cubic LiZnAl3P4 in P-43m
functional: r2SCANh
magnetic moment: 0.00 μB/atom

Sr3Cu2Fe2O5Se2 in I4/mmm
functional: DFT-r2SCAN
magnetic moment: 0.00 μB/atom

orthorhombic CsMgAlF6 in Imma
functional: DFT-PBE
magnetic moment: 0.00 μB/atom

Rb2Hg7 in P-3m1
functional: DFT-r2SCAN
magnetic moment: 0.00 μB/atom

tetragonal Na2HgO2 in I4/mmm
functional: r2SCANh
magnetic moment: 0.00 μB/atom

A-site-ordered perovskite EuCu3Mn4O12
functional: DFT-r2SCAN
remark: the magnetic order is undecided
magnetic moment: 0.17 μB/atom

hexagonal TaMoOsP2 in P63mc
functional: DFT-PBE
magnetic moment: 0.00 μB/atom

monoclinic Ca2HfZrO6 in P21/c
functional: DFT-r2SCAN
magnetic moment: 0.00 μB/atom

LaY3I6 in Cm
functional: r2SCAN+rVV10
magnetic moment: 0.00 μB/atom

hexagonal Rb2NaTlTe4 in P-6m2
functional: r2SCAN+rVV10
magnetic moment: 0.00 μB/atom

Rb2HgSiTe4 in I-42m
functional: DFT-HSE06
magnetic moment: 0.00 μB/atom

MnSe2O5 in Pbcn
functional: r2SCAN+U
magnetic moment: 0.00 μB/atom

monoclinic BiFeO3 in P2/c
functional: DFT-r2SCAN
magnetic moment: 0.00 μB/atom
observed: BiFeO3 (perovskite): saturation moment per atom = 0.01 μB (in a saturating field, 5 K, weak ferromagnetism of canted antiferromagnet, epitaxial film, SQUID magnetometry)

monoclinic Tl2HfCl6 in P21/c
functional: r2SCAN+rVV10
magnetic moment: 0.00 μB/atom

rhombohedral MnZrF6 in R-3
functional: DFT-r2SCAN
magnetic moment: 0.00 μB/atom

Ca2La2S5 in C2/m
functional: DFT-PBE
magnetic moment: 0.00 μB/atom

tetragonal ArTl2SiF6 in I4/mmm
functional: DFT-r2SCAN
magnetic moment: 0.00 μB/atom

CsGaTeS in Immm
functional: DFT-r2SCAN
magnetic moment: 0.00 μB/atom

rhombohedral CrSeCl in R3m
functional: DFT-r2SCAN
magnetic moment: 0.00 μB/atom

orthorhombic LiRhAs in Pnma
functional: DFT-r2SCAN
magnetic moment: 0.00 μB/atom

Ca2EuO3 in P-3m1
functional: DFT-r2SCAN
remark: the magnetic order is undecided
magnetic moment: 0.00 μB/atom

orthorhombic BaAuO2Br in Ama2
functional: r2SCAN+rVV10
magnetic moment: 0.00 μB/atom

rhombohedral V2Si3O11 in R3m
functional: r2SCAN+U
magnetic moment: 0.00 μB/atom

monoclinic Li5Cu10Al2Si3 in C2/m
functional: DFT-r2SCAN
magnetic moment: 0.00 μB/atom

Li5SCl3 in P3m1
functional: r2SCAN+rVV10
magnetic moment: 0.00 μB/atom

hexagonal UPdAs in P63/mmc
functional: DFT-r2SCAN
remark: the magnetic order is undecided
magnetic moment: 0.00 μB/atom

monoclinic Ag2WTcO6 in P21/c
functional: r2SCAN+U
magnetic moment: 0.00 μB/atom

Y2Cu5Be12 in Cm
functional: DFT-PBE
magnetic moment: 0.00 μB/atom

cubic perovskite RbPdF3
functional: DFT-r2SCAN
magnetic moment: 0.00 μB/atom

tetragonal Cs2K2Ti3F13 in P4/mmm
functional: r2SCAN+U
magnetic moment: 0.00 μB/atom

monoclinic Fe2O(AsO4) in C2/c
functional: r2SCAN+U
magnetic moment: 0.00 μB/atom

triclinic MgBeGa2Te5 in P1
functional: DFT-r2SCAN
magnetic moment: 0.00 μB/atom